First-principles data

We ran rev-vdW-DF2 on the reaction MoH2Cp2(g) + 2/3 CH3OH(g) → Mo(s) + 10/3 CH3CCH(g) + 2/3 HCHO(g) (remark: this method missed its lab check, putting depositions too far uphill) and found that its reaction energy from total electronic energies is 5.10 eV, its reaction free energy at 200 °C with each gas at 1 bar is 2.71 eV, its reaction free energy at 300 °C with each gas at 1 bar is 2.24 eV and its reaction free energy at 400 °C with each gas at 1 bar is 1.78 eV.
We ran optB88-vdW//rev-vdW-DF2 on the reaction Ni(EtCp)2(g) + SiH4(g) → NiSi(s) + 2 cyclo[C(CHCH3)CHCHCHCH](g) + 3 H2(g) (remark: this method missed its lab check, putting depositions too far uphill) and found that its reaction energy from total electronic energies is 0.34 eV, its reaction free energy at 200 °C with each gas at 1 bar is -1.87 eV, its reaction free energy at 300 °C with each gas at 1 bar is -2.25 eV and its reaction free energy at 400 °C with each gas at 1 bar is -2.65 eV.
We ran optB88-vdW//rev-vdW-DF2 on the overall reaction WBr5(g) + (5/4) SiH4(g) → W(s) + (5/4) SiBr4(g) + (5/2) H2(g) (remark: this method missed its lab check, putting depositions too far uphill) and found that its reaction energy from total electronic energies is -2.56 eV, its reaction free energy at 200 °C with each gas at 1 bar is -3.28 eV, its reaction free energy at 300 °C with each gas at 1 bar is -3.41 eV and its reaction free energy at 400 °C with each gas at 1 bar is -3.54 eV.
We ran optB88-vdW//rev-vdW-DF2 on the reaction Rh(CH2CHCH2)3(g) + AlH(CH3)2(g) → RhAl(s) + 11/3 CH3CHCH2(g) (remark: this method missed its lab check, putting depositions too far uphill) and found that its reaction energy from total electronic energies is -3.85 eV, its reaction free energy at 200 °C with each gas at 1 bar is -4.97 eV, its reaction free energy at 300 °C with each gas at 1 bar is -5.22 eV and its reaction free energy at 400 °C with each gas at 1 bar is -5.47 eV.
We ran RPBE//rev-vdW-DF2 on the reaction Ir(C2H4)2(acac)(g) + 1.528 B2H6(g) → Ir(s) + 1/2 Hacac(g) + 11/6 CH3CHCH2(g) + CO(g) + 55/18 BH3(g) (Hacac: acetylacetone (enol), acac: acetylacetonate) (remark: this method missed its lab check, putting depositions too far uphill) and found that its reaction energy from total electronic energies is 2.63 eV, its reaction free energy at 200 °C with each gas at 1 bar is -0.82 eV, its reaction free energy at 300 °C with each gas at 1 bar is -1.45 eV and its reaction free energy at 400 °C with each gas at 1 bar is -2.07 eV.
When the reaction Co(acac)2(g) + 2 SiH3CH3(g) → CoSi2(s) + 8/5 CH2CCCCH2(g) + 4 CO(g) + 49/5 H2(g) (acac: acetylacetonate) is calculated with RPBE//rev-vdW-DF2 (remark: this method missed its lab check, putting depositions too far uphill), the reaction energy from total electronic energies is 10.98 eV, the reaction free energy at 200 °C with each gas at 1 bar is 1.08 eV, the reaction free energy at 300 °C with each gas at 1 bar is -0.58 eV and the reaction free energy at 400 °C with each gas at 1 bar is -2.27 eV.
We ran optB88-vdW//rev-vdW-DF2 on the overall reaction 5 MoI4(g) + 16 SiH2I2(g) ⟶ Mo5Si3(s) + 13 SiI4(g) + 16 H2(g) (remark: this method missed its lab check, putting depositions too far uphill) and found that its reaction energy from total electronic energies is -10.38 eV, its reaction free energy at 200 °C with each gas at 1 bar is -12.50 eV, its reaction free energy at 300 °C with each gas at 1 bar is -12.85 eV and its reaction free energy at 400 °C with each gas at 1 bar is -13.22 eV.
When the reaction 1/3 [CuI]3(g) + 1/8 Si2H6(g) → Cu(s) + 1/4 SiI4(g) + 3/8 H2(g) is calculated with RPBE//rev-vdW-DF2 (remark: this method missed its lab check, putting depositions too far uphill), the reaction energy from total electronic energies is -0.23 eV, the reaction free energy at 200 °C with each gas at 1 bar is -0.22 eV, the reaction free energy at 300 °C with each gas at 1 bar is -0.22 eV and the reaction free energy at 400 °C with each gas at 1 bar is -0.21 eV.
When the reaction 3 TiSi(s) + SiH3CH3(g) → 2 TiSi2(s) + TiC(s) + 3 H2(g) is calculated with r2SCAN+rVV10//rev-vdW-DF2 (remark: not checked against measurements), the reaction energy from total electronic energies is 0.28 eV, the reaction free energy at 200 °C with each gas at 1 bar is -1.02 eV, the reaction free energy at 300 °C with each gas at 1 bar is -1.22 eV and the reaction free energy at 400 °C with each gas at 1 bar is -1.43 eV.
When the reaction Rh(EtCp)(chd)(g) + 17/2 H2(g) → Rh(s) + C6H6(g) + 7 CH4(g) (chd: 1,3-cyclohexadiene) is calculated with RPBE//rev-vdW-DF2 (remark: this method missed its lab check, putting depositions too far uphill), the reaction energy from total electronic energies is -8.46 eV, the reaction free energy at 200 °C with each gas at 1 bar is -6.98 eV, the reaction free energy at 300 °C with each gas at 1 bar is -6.91 eV and the reaction free energy at 400 °C with each gas at 1 bar is -6.81 eV.
When the reaction NiCp(NO)(g) + 5 H2O(g) → Ni(s) + 5 CO(g) + 15/2 H2(g) + NO(g) is calculated with RPBE//rev-vdW-DF2 (remark: this method missed its lab check, putting depositions too far uphill), the reaction energy from total electronic energies is 8.09 eV, the reaction free energy at 200 °C with each gas at 1 bar is 1.67 eV, the reaction free energy at 300 °C with each gas at 1 bar is 0.68 eV and the reaction free energy at 400 °C with each gas at 1 bar is -0.33 eV.
We ran RPBE//rev-vdW-DF2 on the reaction 3 Cu(P(CH3)3)Cp(g) + 4 Al(CH3)3(g) → Cu3Al(s) + 3 AlCp(g) + 3 P(CH3)3(g) + 12 CH3(g) (remark: this method missed its lab check, putting depositions too far uphill) and found that its reaction energy from total electronic energies is 20.36 eV, its reaction free energy at 200 °C with each gas at 1 bar is 12.32 eV, its reaction free energy at 300 °C with each gas at 1 bar is 10.91 eV and its reaction free energy at 400 °C with each gas at 1 bar is 9.52 eV.
When the reaction Mo2N(s) + MoO2Cl2(g) → MoCl2(s) + MoO2(s) + MoN(s) is calculated with r2SCAN+rVV10//rev-vdW-DF2 (remark: this method missed its lab check, putting depositions too far uphill), the reaction energy from total electronic energies is -2.93 eV, the reaction free energy at 200 °C with each gas at 1 bar is -1.68 eV, the reaction free energy at 300 °C with each gas at 1 bar is -1.43 eV and the reaction free energy at 400 °C with each gas at 1 bar is -1.18 eV.
When the reaction Ru(acac)2(CO)2(g) + Al(C2H5)3(g) → RuAl(s) + 3/2 CHCCCH(g) + 3 C2H4(g) + 6 CO(g) + 7 H2(g) (acac: acetylacetonate) is calculated with optB88-vdW//rev-vdW-DF2 (remark: this method missed its lab check, putting depositions too far uphill), the reaction energy from total electronic energies is 16.52 eV, the reaction free energy at 200 °C with each gas at 1 bar is 3.92 eV, the reaction free energy at 300 °C with each gas at 1 bar is 1.74 eV and the reaction free energy at 400 °C with each gas at 1 bar is -0.45 eV.
We ran RPBE//rev-vdW-DF2 on the reaction 2 Ni(acac)2(g) + 7 Al(CH3)3(g) → Ni2Al3(s) + 4 Al(acac)(CH3)2(g) + 13/4 C2H4(g) + 13/2 CH4(g) (acac: acetylacetonate) (remark: this method missed its lab check, putting depositions too far uphill) and found that its reaction energy from total electronic energies is -12.38 eV, its reaction free energy at 200 °C with each gas at 1 bar is -13.69 eV, its reaction free energy at 300 °C with each gas at 1 bar is -13.99 eV and its reaction free energy at 400 °C with each gas at 1 bar is -14.27 eV.
When the reaction Ru(Me-amd)2(CO)2(g) + 3/2 SiH4(g) → Ru(s) + 3/2 SiH3N(C(CH3)(NCH3))(CH3)(g) + 1/2 C2H6(g) + CH2NH(g) + 2 CO(g) (Me-amd: N,N'-dimethylacetamidinate) is calculated with RPBE//rev-vdW-DF2 (remark: this method missed its lab check, putting depositions too far uphill), the reaction energy from total electronic energies is 0.97 eV, the reaction free energy at 200 °C with each gas at 1 bar is -0.97 eV, the reaction free energy at 300 °C with each gas at 1 bar is -1.37 eV and the reaction free energy at 400 °C with each gas at 1 bar is -1.75 eV.
We ran r2SCAN+rVV10//rev-vdW-DF2 on the reaction ScCp3(g) + 5/4 SiH3Cl(g) → ScSi(s) + 3 CpH(g) + 1/4 SiHCl3(g) + 1/2 HCl(g) (remark: this method missed its lab check, putting depositions too far uphill) and found that its reaction energy from total electronic energies is 2.03 eV, its reaction free energy at 200 °C with each gas at 1 bar is 0.98 eV, its reaction free energy at 300 °C with each gas at 1 bar is 0.74 eV and its reaction free energy at 400 °C with each gas at 1 bar is 0.52 eV.
When the reaction 2 MoOCl4(g) + 2 SiH3CH3(g) → MoSi2(s) + MoO2Cl2(g) + 3 Cl2(g) + 3 H2(g) + 2 CH3(g) is calculated with RPBE//rev-vdW-DF2 (remark: this method missed its lab check, putting depositions too far uphill), the reaction energy from total electronic energies is 8.75 eV, the reaction free energy at 200 °C with each gas at 1 bar is 5.43 eV, the reaction free energy at 300 °C with each gas at 1 bar is 4.82 eV and the reaction free energy at 400 °C with each gas at 1 bar is 4.21 eV.
We ran optB88-vdW//rev-vdW-DF2 on the reaction ZrF4(g) + 3 SiH3CH3(g) → ZrSi2(s) + SiF4(g) + 3 H2(g) + 3 CH4(g) (remark: this method missed its lab check, putting depositions too far uphill) and found that its reaction energy from total electronic energies is -1.51 eV, its reaction free energy at 200 °C with each gas at 1 bar is -2.56 eV, its reaction free energy at 300 °C with each gas at 1 bar is -2.79 eV and its reaction free energy at 400 °C with each gas at 1 bar is -3.02 eV.
When the reaction 22 TiSi(s) + Ti(N(CH3)2)4(g) → 11 TiSi2(s) + 8 TiC(s) + 4 TiN(s) + 12 H2(g) is calculated with rev-vdW-DF2 (remark: this method missed its lab check, putting depositions too far uphill), the reaction energy from total electronic energies is -8.99 eV, the reaction free energy at 200 °C with each gas at 1 bar is -17.62 eV, the reaction free energy at 300 °C with each gas at 1 bar is -18.85 eV and the reaction free energy at 400 °C with each gas at 1 bar is -20.09 eV.
We ran optB88-vdW//rev-vdW-DF2 on the reaction Co(acac)2(g) + 16/3 O3(g) → Co(s) + 10 CO2(g) + 7 H2(g) (acac: acetylacetonate) (remark: this method missed its lab check, putting depositions too far uphill) and found that its reaction energy from total electronic energies is -37.67 eV, its reaction free energy at 200 °C with each gas at 1 bar is -45.24 eV, its reaction free energy at 300 °C with each gas at 1 bar is -46.58 eV and its reaction free energy at 400 °C with each gas at 1 bar is -47.93 eV.
We ran RPBE//rev-vdW-DF2 on the reaction TiCpCl3(g) → 1/4 TiC(s) + 7/2 C(s) + 3/4 TiCl4(g) + 5/4 CH4(g) (remark: this method missed its lab check, putting depositions too far uphill) and found that its reaction energy from total electronic energies is -1.19 eV, its reaction free energy at 200 °C with each gas at 1 bar is -1.77 eV, its reaction free energy at 300 °C with each gas at 1 bar is -1.87 eV and its reaction free energy at 400 °C with each gas at 1 bar is -1.96 eV.
When the reaction Ti(N(CH3)2)3Cp(g) + 3/2 (CH3)2NNH2(g) → TiN(s) + CpH(g) + 3/2 HN(CH3)2(g) + 3 CH3NCH2(g) + H2(g) + 1/2 NH3(g) is calculated with r2SCAN+rVV10//rev-vdW-DF2 (remark: this method missed its lab check, putting depositions too far uphill), the reaction energy from total electronic energies is 1.04 eV, the reaction free energy at 200 °C with each gas at 1 bar is -2.78 eV, the reaction free energy at 300 °C with each gas at 1 bar is -3.46 eV and the reaction free energy at 400 °C with each gas at 1 bar is -4.14 eV.
When the reaction Mo5Si3(s) + Mo(CO)6(g) → 3 SiO2(s) + 6 MoC(s) is calculated with r2SCAN+rVV10//rev-vdW-DF2 (remark: this method missed its lab check, putting depositions too far uphill), the reaction energy from total electronic energies is -17.73 eV, the reaction free energy at 200 °C with each gas at 1 bar is -15.66 eV, the reaction free energy at 300 °C with each gas at 1 bar is -15.21 eV and the reaction free energy at 400 °C with each gas at 1 bar is -14.77 eV.
We ran rev-vdW-DF2 on the reaction 1/2 [Cu(iPr-amd)]2(g) + 2 Al(CH3)3(g) → CuAl(s) + Al(iPr-amd)(CH3)2(g) + 1/2 CH2CCH2(g) + 5/2 CH4(g) (iPr-amd: N,N'-diisopropylacetamidinate) (remark: this method missed its lab check, putting depositions too far uphill) and found that its reaction energy from total electronic energies is -2.81 eV, its reaction free energy at 200 °C with each gas at 1 bar is -3.31 eV, its reaction free energy at 300 °C with each gas at 1 bar is -3.42 eV and its reaction free energy at 400 °C with each gas at 1 bar is -3.52 eV.
When the reaction CoCp2(g) + SiCl4(g) + 3 H2(g) → CoSi(s) + 2 CpH(g) + 4 HCl(g) is calculated with rev-vdW-DF2 (remark: this method missed its lab check, putting depositions too far uphill), the reaction energy from total electronic energies is 1.39 eV, the reaction free energy at 200 °C with each gas at 1 bar is 0.64 eV, the reaction free energy at 300 °C with each gas at 1 bar is 0.45 eV and the reaction free energy at 400 °C with each gas at 1 bar is 0.27 eV.
When the reaction 3 Mo(C6H6)2(g) + SiHCl3(g) + H2(g) → Mo3Si(s) + 6 C6H6(g) + 3 HCl(g) is calculated with RPBE//rev-vdW-DF2 (remark: this method missed its lab check, putting depositions too far uphill), the reaction energy from total electronic energies is -4.60 eV, the reaction free energy at 200 °C with each gas at 1 bar is -7.55 eV, the reaction free energy at 300 °C with each gas at 1 bar is -8.16 eV and the reaction free energy at 400 °C with each gas at 1 bar is -8.77 eV.
When the reaction Co(EtCp)2(g) + AlCl3(g) + 13/2 H2(g) → CoAl(s) + 7 C2H4(g) + 3 HCl(g) is calculated with RPBE//rev-vdW-DF2 (remark: this method missed its lab check, putting depositions too far uphill), the reaction energy from total electronic energies is 2.19 eV, the reaction free energy at 200 °C with each gas at 1 bar is 0.78 eV, the reaction free energy at 300 °C with each gas at 1 bar is 0.37 eV and the reaction free energy at 400 °C with each gas at 1 bar is -0.01 eV.
When the reaction 10 TiF4(g) + 12 SiHCl3(g) → TiSi2(s) + 9 TiCl4(g) + 10 SiF4(g) + 6 H2(g) is calculated with r2SCAN+rVV10//rev-vdW-DF2 (remark: this method missed its lab check, putting depositions too far uphill), the reaction energy from total electronic energies is -12.93 eV, the reaction free energy at 200 °C with each gas at 1 bar is -13.19 eV, the reaction free energy at 300 °C with each gas at 1 bar is -13.23 eV and the reaction free energy at 400 °C with each gas at 1 bar is -13.30 eV.
We ran RPBE//rev-vdW-DF2 on the reaction 6/13 ZrAl3(s) + Al(CH3)2Cl(g) → 0.5128 Al4C3(s) + 1/3 AlCl3(s) + 6/13 ZrC(s) + 3 H2(g) (remark: this method missed its lab check, putting depositions too far uphill) and found that its reaction energy from total electronic energies is 1.14 eV, its reaction free energy at 200 °C with each gas at 1 bar is 0.07 eV, its reaction free energy at 300 °C with each gas at 1 bar is -0.05 eV and its reaction free energy at 400 °C with each gas at 1 bar is -0.17 eV.
We ran RPBE//rev-vdW-DF2 on the reaction Zr(N(CH3)2)4(g) + 3 Al(CH3)3(g) → ZrAl3(s) + 4 CH3NCH2(g) + 5/2 C2H6(g) + 4 CH4(g) (remark: this method missed its lab check, putting depositions too far uphill) and found that its reaction energy from total electronic energies is -0.52 eV, its reaction free energy at 200 °C with each gas at 1 bar is -3.83 eV, its reaction free energy at 300 °C with each gas at 1 bar is -4.49 eV and its reaction free energy at 400 °C with each gas at 1 bar is -5.13 eV.
When the reaction 5 Ti(CH3)Cl3(g) + 54 SiH2I2(g) → Ti5Si3(s) + 36 SiHI3(g) + 15 SiH3Cl(g) + 11 H2(g) + 5 CH4(g) is calculated with optB88-vdW//rev-vdW-DF2 (remark: this method missed its lab check, putting depositions too far uphill), the reaction energy from total electronic energies is -2.81 eV, the reaction free energy at 200 °C with each gas at 1 bar is -4.31 eV, the reaction free energy at 300 °C with each gas at 1 bar is -4.64 eV and the reaction free energy at 400 °C with each gas at 1 bar is -5.05 eV.